Simulation summary

* wurtzite-structure Al₀.₆₇Sc₀.₃₃N containing 4.17 at.% magnesium and 4.17 at.% titanium relative to total cations, no applied stress, one SQS realization with cell contents Al₂₈Sc₁₆Ti₂Mg₂N₄₈: HSE06 (remark: this method missed its lab check) calculated band gap (counting any defect levels) 3.87 eV
* MoS₂ monolayer covered by a parallel-oriented WS₂ monolayer in AbA BcB registry, site order bottom to top, uppercase = anion, coherently strained layers: rev-vdW-DF2 (remark: not checked against measurements) calculated band gap 1.18 eV
* m-Hf₀.₅Zr₀.₅O₂ (P21/c), in-plane lattice fixed to the polar phase's (001) plane at +1% biaxial strain, most stable orientation of this phase, one Hf₁₆Zr₁₆O₆₄ special quasirandom structure: r2SCAN (remark: not checked against measurements) calculated band gap 4.30 eV
* wurtzite-structure AlN containing 8.33 at.% zinc and 8.33 at.% titanium relative to total cations, (0001)-oriented film at -2% biaxial strain, single Al₄₀Zn₄Ti₄N₄₈ special quasirandom structure: PBEsol (remark: the same calculation in HSE06 missed its lab check) calculated band gap (counting any defect levels) 1.80 eV
* wurtzite GaN with As on 8.33% of the anion sites, stress-free, Ga48N44As4 cell, lowest unconstrained path found for polarization reversal in 48 formula units: HSE06 on r2SCAN+rVV10 geometries calculated band gap (at the transition state) 2.43 eV
* non-polar orthorhombic HfO₂ (space group Pbcn) co-doped with 6.25 cat.% Al and 6.25 cat.% Nb, no applied stress, one SQS realization with cell contents Hf₂₈Al₂Nb₂O₆₄: PBEsol (remark: not checked against measurements) calculated band gap (counting any defect levels) 3.52 eV
* strontium and zirconium co-doped zinc blende AlN, 16.7 at.% Sr and 16.7 at.% Zr on the cation sublattice, no applied stress, one SQS realization with cell contents Al₃₂Sr₈Zr₈N₄₈: r2SCAN (remark: the same calculation in HSE06 missed its lab check) calculated band gap (counting any defect levels) 2.04 eV
* rutile-type TiO₂–SiO₂ superlattice with (101) interfaces, 2 cation layers alternating with 1, no applied stress, P21/c space group: HSE06 on r2SCAN+rVV10 geometries (remark: not checked against measurements) calculated band gap 3.62 eV
* perovskite SrTiO₃ with 2 substitutional In_Ti and 1 V_O in 8 formula units, stress-free P1 structure, lowest-energy arrangement identified: HSE06 on r2SCAN+rVV10 geometries (remark: not checked against measurements) calculated band gap 3.61 eV
* Mg:ZrO₂ in the antipolar Pbca phase, 3.12 cation% Mg, with compensating V_O on 1.56% of O sites, in-plane lattice fixed to the polar phase's (111) plane at -2% biaxial strain, most stable orientation of this phase, one Zr₃₁MgO₆₃ special quasirandom structure: PBEsol (remark: not checked against measurements) calculated band gap (counting any defect levels) 3.70 eV
* polar orthorhombic (Pca21) Hf0.5Zr0.5O2 with Ti on 6.25% of the cation sites, clamped to the polar phase's (111) plane at 0% biaxial strain, in its own lowest orientation, one quasi-random Hf15Zr15Ti2O64 cell: LDA (remark: not checked against measurements) calculated band gap (counting any defect levels) 3.04 eV
* Mg/Nb co-substituted Pca2₁ ZrO₂ (Mg on 3.12% of cation sites, Nb on 6.25% of cation sites), no applied stress, one SQS realization with cell contents Zr₂₉Nb₂MgO₆₄: r2SCAN (remark: not checked against measurements) calculated band gap (counting any defect levels) 3.57 eV
* zb-ZnO:Ca with Ca on 33.3% of cation sites, no applied stress, one SQS realization with cell contents Zn₃₂Ca₁₆O₄₈: HSE06 on r2SCAN+rVV10 geometries (remark: this method missed its lab check) calculated band gap (counting any defect levels) 3.29 eV
* yttrium-doped Ga₀.₇₅Sc₀.₂₅N, hexagonal BN-like polymorph with planarity enforced, 2.08% cation-site doping, no applied stress, one SQS realization with cell contents Ga₃₅Sc₁₂YN₄₈: r2SCAN (remark: the same calculation in HSE06 missed its lab check) calculated band gap (counting any defect levels) 1.93 eV
* HfO₂ in the tetragonal P42/nmc structure with Zn replacing 9.38% of the cations, charge-balanced by vacancies on 4.69% of the O sites, no applied stress, one SQS realization with cell contents Hf₂₉Zn₃O₆₁: HSE06 on r2SCAN+rVV10 geometries (remark: not checked against measurements; the tetragonal cell is distorted, and is tetragonal only on average) calculated band gap (counting any defect levels) 5.76 eV
* 5-layer stack of MoS2 in AbA BcB CbC BcB CaC stacking, site letters run upward through the stack, cations lowercase and anions uppercase: LDA (remark: not checked against measurements) calculated band gap 0.81 eV
* polar orthorhombic Hf₀.₅Zr₀.₅O₂ (space group 29) with cation-site Mn at 6.25% and compensating O vacancies on 3.12% of the O sublattice, no applied stress, one SQS realization with cell contents Hf₁₅Zr₁₅Mn₂O₆₂: HSE06 (remark: not checked against measurements) calculated band gap (counting any defect levels) 3.75 eV
* Al-doped m-HfO₂ (P21/c, 12.5% cation substitution, charge-compensating vacancies at 3.12% of O sites, dopants sequentially filling neighboring cation planes normal to the polar-phase b axis), Hf₂₈Al₄O₆₂ supercell, cell shape and volume relaxed to zero stress: r2SCAN (remark: not checked against measurements) calculated band gap (counting any defect levels) 4.65 eV
* Lu-doped rocksalt AlN with 16.7% of the cation sites substituted, no applied stress, one SQS realization with cell contents Al₄₀Lu₈N₄₈: HSE06 on r2SCAN+rVV10 geometries (remark: this method missed its lab check) calculated band gap (counting any defect levels) 3.30 eV
* antipolar Pbca phase of ZrO₂ with 12.5% cation-site Ta and 6.25% anion-site N substitution, no applied stress, one SQS realization with cell contents Zr₂₈Ta₄O₆₀N₄: LDA (remark: not checked against measurements) calculated band gap (counting any defect levels) 2.78 eV
* polar orthorhombic HfO₂ (space group 29) with cation-site Ba at 3.12% and compensating O vacancies on 1.56% of the O sublattice, (001)-oriented film at 0% biaxial strain, single Hf₃₁BaO₆₃ special quasirandom structure: HSE06 on r2SCAN+rVV10 geometries (remark: not checked against measurements) calculated band gap (counting any defect levels) 5.58 eV
* wurtzite ZnO doped with 8.33% Ca on the cation sites, (0001)-oriented film at -3% biaxial strain, single Zn₄₄Ca₄O₄₈ special quasirandom structure: HSE06 on r2SCAN+rVV10 geometries (remark: this method missed its lab check) calculated band gap (counting any defect levels) 2.74 eV
* Hf₀.₅Zr₀.₅O₂:Mg (3.12 cat%) in the monoclinic P21/c phase with compensating V_O on 1.56% of sites, in-plane lattice fixed to the polar phase's (001) plane at -3% biaxial strain, most stable orientation of this phase, one Zr₁₆Hf₁₅MgO₆₃ special quasirandom structure: HSE06 on r2SCAN+rVV10 geometries (remark: not checked against measurements) calculated band gap (counting any defect levels) 5.37 eV
* anatase-phase TiO₂, (001) thin film, in-plane strain 50% of that for lattice matching to SrVO₃, film space group I41/amd: PBEsol (remark: not checked against measurements) calculated band gap 2.09 eV